First-principles data

Q: What does r²SCAN with HSE06 band edges give for the H interstitial (H_i) in AgAlSeS (space group No. 9)?
A: The no-phonon line energy for electron trapping by the defect in charge state 0 is 1.43 eV, the lattice reorganization energy λ (e⁻ capture, initial q = 0) is 1.13 eV, the avg. phonon energy (e⁻ capture at q = 0) is 28 meV, the lower-bound estimate of the Huang–Rhys parameter S for electron trapping in charge state 0 is 40.3 and the classical barrier for nonradiative electron capture in the 0 charge state is 0.02 eV.

Q: What does r²SCAN with HSE06 band edges give for Cl on O's site in Ca11Al14O32 (space group C2) (site 4c at 0.22 0.3 0.63) (remark: further charges may be stable)?
A: The ZPL for capture of a valence-band hole (initial charge state -1) is 4.07 eV, the reorganisation energy λ for hole capture by a centre of charge -1 is 1.19 eV, the average phonon energy ⟨ħω⟩ for hole trapping at a defect of charge -1 is 60 meV, the lower limit of the Huang-Rhys parameter for hole capture at q = -1 is 19.8, the classical hole capture barrier from the configuration coordinate diagram (initial charge -1) is 1.73 eV and the PL band maximum ħω_max for radiative capture of a VBM hole in charge state -1 is 2.88 eV.

Task: estimate the r²SCAN with HSE06 band edges result for Li substituting for Mg (Li_Mg) in Mg2InSbN4 (space group No. 31) (remark: further charges may be stable).
Answer: no-phonon line energy for electron trapping by the defect in charge state 0 1.37 eV, lattice reorganization energy λ (e⁻ capture, initial q = 0) 0.51 eV, avg. phonon energy (e⁻ capture at q = 0) 54 meV, lower-bound estimate of the Huang–Rhys parameter S for electron trapping in charge state 0 9.5, classical barrier for nonradiative electron capture in the 0 charge state 0.36 eV and emission maximum assuming radiative electron capture by a center of charge 0 0.86 eV

Q: What does r²SCAN with HSE06 band edges give for Al substituting for In (Al_In) in rh-In2O3?
A: The no-phonon line energy for electron trapping by the defect in charge state +1 is 1.87 eV, the lattice reorganization energy λ (e⁻ capture, initial q = +1) is 1.14 eV, the avg. phonon energy (e⁻ capture at q = +1) is 49 meV, the lower-bound estimate of the Huang–Rhys parameter S for electron trapping in charge state +1 is 23.4, the classical barrier for nonradiative electron capture in the +1 charge state is 0.12 eV and the emission maximum assuming radiative electron capture by a center of charge +1 is 0.73 eV.